Computed values

When the gas-phase reaction BHBr2 + H2 → BH2Br + HBr is calculated with transition-state theory with Eckart tunneling on PBE0-D3(BJ)//ωB97X-D3(BJ) (remark: the same calculation in ωB97M-V missed its lab check on rates), the log10 k at 100 °C (high-pressure limit, k in cm³ molecule⁻¹ s⁻¹) is -25.9, the log10 k at 200 °C (high-pressure limit, k in cm³ molecule⁻¹ s⁻¹) is -22.9, the log10 k at 300 °C (high-pressure limit, k in cm³ molecule⁻¹ s⁻¹) is -20.9 and the log10 k at 400 °C (high-pressure limit, k in cm³ molecule⁻¹ s⁻¹) is -19.5. When Al(CH3)2I adsorbed on Al-terminated D023-ZrAl3(110) is calculated with rev-vdW-DF2 (remark: this method missed its lab check on binding energies; some starts fell apart, so it may be short-lived), the adsorption Gibbs free energy ΔG_ads(T, p) at T = 200 °C and p = 10 Pa, harmonic approximation is -0.07 eV, the adsorption Gibbs free energy ΔG_ads(T, p) at T = 300 °C and p = 10 Pa, harmonic approximation is 0.22 eV and the adsorption Gibbs free energy ΔG_ads(T, p) at T = 400 °C and p = 10 Pa, harmonic approximation is 0.50 eV. We ran DFT-LDA on rock-salt MgO with 1 Hf on Mg sites and 1 Mg vacancy in a 16-formula-unit supercell (lowest-energy configuration found, zero stress, space group I4/mmm, pseudocubic axes with a ≤ b ≤ c) (remark: the same calculation in r2SCAN+rVV10 missed its lab check) and found that its soft-mode frequency (E ∥ a) is 265 cm^-1, its soft-mode wavenumber along b is 265 cm^-1, its soft phonon frequency for polarization along c is 288 cm^-1, its relative weight of the soft mode in the phonon part of the permittivity (E ∥ a) is 0.15, its proportion of the ionic dielectric response along b arising from the soft phonon is 0.15 and its fraction of the c-axis ionic permittivity due to the soft mode is 0.41. We ran HSE on a substitutional F impurity at the O site complexed with a substitutional Ti impurity at the Mg site (F_O–Ti_Mg) in MgO in No. 225 (charge 0, spin 3/2, about Cs symmetry, nucleus: O with 6 Mg at 2.09 to 2.14 Å, 4.58 Å from the atom with the most spin, mean of 2 alike) and found that its isotropic ¹⁷O HFCC is -1.78 MHz, its uniaxial hyperfine constant b of the oxygen-17 nucleus (A∥ = a + 2b) is -0.17 MHz, its oxygen-17 quadrupole coupling constant (QCC) is 0.40 MHz, its asymmetry parameter η is 0.59, its atomic spin population (Voronoi partitioning) is 0.002 electrons and its net s-electron spin within the atom's projector augmented-wave sphere is 0.001 electrons. We ran r2SCAN with a full core hole on an O atom (neighbours Zn at 1.91 Å (which has 4 O), Zn at 1.97 Å (4 O), Zn at 2.02 Å (4 O), In at 2.25 Å (6 O)) in a-In-Zn-O (cation ratio In:Zn = 1:5) (defect-free, melt-quenched sample 1, broadened by 1 eV, energy scale aligned to the experimental peak of ZnO) (remark: not checked against measurements; a learned potential made the glass) and found that its X-ray absorption cross-section σ at O K-edge peak 1 of 2 is 1.10 Mb and its cross section at the 2nd of 2 maxima in the O K-edge NEXAFS is 0.59 Mb. We ran r2SCAN+rVV10 on wurtzite GaN alloyed with Be and Sn at 8.33% and 8.33% of the cation sites, respectively (stress-free, one Ga40Be4Sn4N48 SQS, most favourable unconstrained ferroelectric reversal path identified in a cell of 48 f.u.) (remark: not checked against measurements) and found that its transition-state energy for polarization switching, relative to the initial polar state is 112.8 meV per formula unit. When Rh in Fm-3m (in uniaxial strain normal to (110), lateral lattice held) is calculated with r²SCAN (remark: run without spin, though a magnetic state lies lower at the highest stress; past the first instability in r2SCAN), the interatomic distance for the most elongated Rh–Rh neighbor pair under 30% tensile strain is 3.493 Å, the interatomic distance for the most elongated Rh–Rh neighbor pair under 33% tensile strain is 3.574 Å, the interatomic distance for the most elongated Rh–Rh neighbor pair under 36% tensile strain is 3.655 Å, the interatomic distance for the most elongated Rh–Rh neighbor pair under 39% tensile strain is 3.735 Å, the interatomic distance for the most elongated Rh–Rh neighbor pair under 42% tensile strain is 3.816 Å and the interatomic distance for the most elongated Rh–Rh neighbor pair under 45% tensile strain is 3.896 Å. We ran rev-vdW-DF2 on a supported Re6 cluster on the bare (10-10) facet of ZnO in the wurtzite (B4) structure (without surface reaction) (remark: the same calculation in r2SCAN+rVV10 missed its lab check; a larger cell may hold a lower, longer shape; rests on an intact structure that is metastable against reacting with the surface) and found that its energy difference between heaped or upright and flat-lying structures (former minus latter) is -1.28 eV. We ran HSE on Al on Si's site next to As on Si's site in α-quartz SiO2 in P3221 (net spin 0 μB at charge 0 and 1 μB at charge -1) (remark: one charge is never the lowest (negative U)) and found that its ΔQ (0/-1) is 4.87 amu^½ Å and its maximum displacement of any atom between the q = 0 and q = -1 geometries is 0.58 Å. We ran harmonic transition-state theory on RPBE//rev-vdW-DF2 on the reaction Mo((CH3)3CN)2(N(CH3)2)2* → Mo((CH3)3CN)2(N(CH3)2)* + N(CH3)2* on Mo(110) precovered with 2.3 (CH3)3CN per nm² (supercell area of 1.75 nm²) (remark: may be too fast, as any rise to the separated fragments isn't counted; the reactant is unbound in this method, so this means little) and found that its log10 k_f(200 °C) in s⁻¹ is 6.3, its log10 k_f(300 °C) in s⁻¹ is 7.5 and its log10 k_f(400 °C) in s⁻¹ is 8.3. We ran r2SCAN+rVV10 on initially bare hexagonal La2O3(0001), after adsorbing 1.7 HBr per nm² (1.20 nm² cell) and found that its initial mean Bader charge of surface La later bonded to 1 added Br is 2.09 e, its mean Bader charge of surface La bonded to 1 added Br, after modification is 2.09 e, its starting mean length of the surviving La–O back bonds at surface La to which 1 added Br will be bonded is 2.535 Å and its ⟨d(La–O)⟩ of the intact back bonds after modification for surface La bonded to 1 of the added Br atoms is 2.571 Å. When an O interstitial (O_i) in alpha-Bi2Se3 is calculated with r2SCAN+rVV10, the oxygen Bader net charge at a total defect charge of 0 is -1.14 e and the oxygen Bader net charge at a total defect charge of -2 is -1.19 e. We ran RPBE on rescaled r2SCAN geometries on one fluorine atom introduced into the amorphous W2C structure (in one cell, at the highest saddle of the easiest endless path, with nearby atoms W 2.13, W 2.18, W 2.24, C 2.26, C 2.40, W 2.48, W 2.65, W 2.72 Å away, without zero-point energy) (remark: not checked against measurements; for H in metallic glasses such barriers are mostly above the measured ones; a learned potential made the glass) and found that its E_a,perm (per atom, vs. F2 gas) is 1.10 eV. When ordered As-for-W substitution (1 per 16 W sites) in W in No. 229 (W15As (Pm-3m), neutral cell, [100] uniaxial tension with lateral and shear stresses relaxed) is calculated with r²SCAN (remark: not checked against measurements; earlier instabilities weren't tested), the tensile σ_ideal (first true-stress peak) is 25.6 GPa, the engineering strain corresponding to the ideal tensile strength is 14.2 % and the change in ideal tensile strength relative to the pure host is -20.9 %. When solute Sn atoms in Mo3Al in No. 223 (element-rich limits at μ_i = μ_i(pure element) or where a vacancy formation energy reaches zero, other compounds neglected) is calculated with PBEsol on r2SCAN geometries (remark: the same calculation in r2SCAN missed its lab check; this route is in doubt), the equilibrium activation energy Q for diffusion via Mo vacancies in the Mo-rich limit, measured from its lowest-energy site is 7.86 eV and the activation energy for Mo-vacancy-mediated diffusion at equilibrium under Al-rich conditions, referenced to the most stable site is 6.27 eV. We ran PBEsol ΔSCF on r2SCAN+rVV10 geometries on a surface Zr atom (bonded to 6 O, and to I of the adsorbate; 1.5 Å below the adsorbate-free surface's top heavy atom) beside intact adsorbed SiH2I2 on hydroxyl-covered monoclinic ZrO2(-111) with a bridging OH density of 4.5 × 10¹⁴ cm⁻² (surface coverage 0.75 nm⁻²) (remark: its lab check passed, but had no case like this; at best metastable, as a reacted form is lower; a bond of the surface opens; less sure for a transition metal in a compound) and found that its XPS chemical shift of Zr 3d5/2 from the substrate component is 0.06 eV. When the recoil ejection of F from the surface of bixbyite In2O3(111) fluorinated with 3.4 bridging F per nm² (PKA: outermost F with 2 F–In bonds to the surface, direction: outward normal, cell: 1.78 nm², temperature: 0 K) is calculated with r²SCAN (remark: not checked against measurements), the neutral F removal energy at frozen geometry is 5.19 eV. We ran LAK on r2SCAN geometries on a Ga atom (bonded to 4 O; 2.68 Å from the defect) at an O vacancy (charge +2; the missing O was bonded to 3 Ga; nearest metals Ga at 2.0 Å, Ga at 2.1 Å, Ga at 2.7 Å, Ga at 2.7 Å and Zn at 3.2 Å) in a-Ga-Zn-O (cation ratio Ga:Zn = 5:1) (remark: such values missed their lab check; a learned potential made the glass) and found that its nuclear quadrupole coupling constant C_Q of ⁷¹Ga is 13.4 MHz. We ran r²SCAN on Mn substituting for Ni at the coincidence interface of NiAl(110) with Ru(0001) (one solute atom per 0.93 nm², matched at 8:15 surface cells, rotated by 30°, Ru strained by -0.2% and -2.2%) (remark: not checked against measurements; an idealized interface, with no sites tried inside the Ru; the conductor would break within itself first) and found that its free-surface segregation energy from a substitutional site in bulk NiAl, solute on the Ru fracture surface (negative if bound) is -0.17 eV. When the reaction N-H* + InCl3 → N-InCl2* + HCl (first ligand exchange) on β-Si3N4(0001) functionalized with 6.0 NH2 and 6.0 NH per square nanometer (cell area 1.50 nm²) is calculated with transition-state theory on RPBE//r2SCAN+rVV10 (remark: r2SCAN+rVV10 missed its lab check on barriers; the products lie above the transition state), the log10(k/s⁻¹) from the adsorbed state at 100 °C is -4.2, the log10(k/s⁻¹) from the adsorbed state at 200 °C is -0.8, the log10(k/s⁻¹) from the adsorbed state at 300 °C is 1.4 and the log10(k/s⁻¹) from the adsorbed state at 400 °C is 3.0. We ran ωB97M-V//ωB97X-D3(BJ) on the gas-phase reaction RuOF4 + HBr → RuOBrF3 + HF (remark: this method missed its lab check on transition metals' reaction enthalpies) and found that its Δ_rH(298 K) is -52.8 kJ/mol, its molar Gibbs energy change on reaction at 100 °C and a pressure of 1 bar is -55.8 kJ/mol, its molar Gibbs energy change on reaction at 200 °C and a pressure of 1 bar is -56.6 kJ/mol, its molar Gibbs energy change on reaction at 300 °C and a pressure of 1 bar is -57.5 kJ/mol and its molar Gibbs energy change on reaction at 400 °C and a pressure of 1 bar is -58.3 kJ/mol. When extra O atom at an interstitial site near the amorphous HfO2/amorphous SiO2 interface (1.3 Å deep in a-HfO2 from interface 1, 3 Hf bonded in charge state +1, 1 Hf + 1 Si bonded in charge state -2) is calculated with HISS (remark: one site in one model; a metastable level in HSE06; includes a wider rearrangement of the stack; not converged with the cell's size; its depth differs with its charge; the same calculation in HSE06 missed its lab check), the -1/-2 CTL referenced to the VBM of amorphous HfO2 is 1.43 eV. When an ordered monolayer of the carboxylic acid C13H23F3O2 (R-COOH → RCOO* + H*, R = 12,12,12-trifluorododecyl, H* on a surface anion) on bare monoclinic HfO2(001) (3.79 molecules per nm², 1 per cell) is calculated with rev-vdW-DF2 (remark: this kind of calculation missed its lab check; such changes were mostly too negative; the surface may rebuild to a lower form; includes a rearrangement of the surface), the ΔΦ (vacuum level shift, no band bending) is -0.74 eV. We ran HSE on a missing O atom near the SiO2-on-4H-SiC interface on the polar faces (model 3) (3.2 Å from interface 1 on the amorphous SiO2 side, Si-face (0001) 4H-SiC/SiO2 interface, bonded to 2 Si atoms) (remark: one site in one model) and found that its total spin magnetisation in charge state -2 is 0.00 Bohr magnetons and its d(Si–Si), shortest across the vacancy in the -2 charge state is 4.14 Å. We ran r²SCAN on Ti2AlC in P63/mmc (MAX-phase structure, in shear on (0001) along [2-1-10], other stresses relaxed) and found that its shear modulus G at small strain is 119 GPa. We ran ωB97X-D3(BJ) on the ReF6 + AlH3 → ReHF5 + AlH2F TS (ligand exchange, gas phase) (doublet path, step 2 of 2) and found that its magnitude of ν_imag is 131 cm^-1, its Hirshfeld partial charge summed over the first reactant's atoms is -0.24 e and its spin density summed over the first reactant's atoms is 1.01. When randomly distributed substitutional V on Ir sites in Ir in No. 225 (concentration of 12.0 per 100 host sites, no thermal vibrations, isotropic average) is calculated with LDA + Kubo-Greenwood on PBEsol geometries (remark: spin-orbit coupling, which is left out, would probably raise it), the electrical resistivity in the T → 0 limit is 28.1 uOhm cm and the residual resistivity per unit defect concentration is 2.3 μΩ cm per % of sites. We ran r²SCAN on vacant O site near the junction of SiO2 with the (001) surface of Si (0.0 Å into the Si from interface 1, total charge 0, reaction: Si-Si + NH3 → Si-NH2 + H-Si) (remark: one path at one site in one model; the bonds that change differ from those named; may include a change elsewhere in the stack; more than one step, with one saddle converged; not checked against measurements) and found that its saddle-point energy relative to the neutral site and NH3 at infinite separation is 1.69 eV. When N on O's site near the interface of amorphous Al2O3 on amorphous InGaZnO4 (6.6 Å into the amorphous InGaZnO4 from interface 2, at a site bonded to 2 Ga + 1 In + 1 Zn) is calculated with HSE (remark: one site in one model; shallow levels aren't counted; includes a wider rearrangement of the stack; a more oxidized form may be more stable), the most stable defect charge state with the Fermi energy at the amorphous InGaZnO4 valence-band edge is 5 e and the stable defect charge for the Fermi level at the bottom of the conduction band of amorphous InGaZnO4 is -1 e. When an O atom (in C6H5CoO; bonded to C, and to Ti of the surface) of the adsorbed product of the step CoCp(CO)2 → Co(C5H5)(CO)* + CO* on clean TiN(100) (surface coverage 0.86 nm⁻²) is calculated with RPBE ΔSCF on r2SCAN+rVV10 geometries (remark: not checked against measurements; the product may have lower forms), the ΔE_B(O 1s) + Φ(adsorbate-free surface), relative to gaseous (C5H5)Co(CO)2, O bonded to C is -4.11 eV. When the bond-breaking step that turns adsorbed CH3CNC(CH2)CH2 into adsorbed CH2C(CH2)NCCH2 plus hydrogen adatom on Co/Si-terminated CoSi2(110) is calculated with harmonic transition-state theory on rev-vdW-DF2 (remark: this method missed its lab check on barriers), the log10(k_rev/s⁻¹) at 300 °C, per site at unit coverages is 9.1. When Ga on Zn's site next to a vacancy of Zn in InGaZnO4 in P2/m (with its cations ordered, net spin 1 μB at charge +2 and 0 μB at charge +1) is calculated with HSE (remark: one charge is never the lowest (negative U); such energies were too low in their lab check), the E_em for electron capture at q = +2 (vertical, if radiative) is 0.42 eV and the vertical photoionization energy for hole emission from charge state +2 is 2.60 eV.